Simulation summary

TiRuCu4 in F-43m, at the lattice parameters of TiAgCu4 by HSE → computed energy band gap 0.00 eV